When the elementary step Rh(CH3)(PF3)2* + H* → Rh(PF3)2* + CH4* on Rh(211) is calculated with harmonic transition-state theory on RPBE//rev-vdW-DF2 (remark: the barrier may be far too high, as the path may not begin at the reactant's lowest pose), the log10 of the forward rate constant in s⁻¹ (200 °C, per site at unit coverages) is 3.0, the log10 of the forward rate constant in s⁻¹ (300 °C, per site at unit coverages) is 4.8, the log10 of the forward rate constant in s⁻¹ (400 °C, per site at unit coverages) is 6.1 and the log10 of the backward rate constant in s⁻¹ (300 °C, per site at unit coverages) is -4.1.

We ran harmonic transition-state theory on rev-vdW-DF2 on CHNH2* → NH2* + CH* on the N-terminated ε-TaN(10-11) surface (remark: this method missed its lab check on barriers) and found that its log10 of the forward rate constant in s⁻¹ (200 °C) is 9.4, its log10 of the forward rate constant in s⁻¹ (300 °C) is 10.1, its log10 of the forward rate constant in s⁻¹ (400 °C) is 10.6 and its log10 of the backward rate constant in s⁻¹ (300 °C, per site at unit coverages) is -3.9.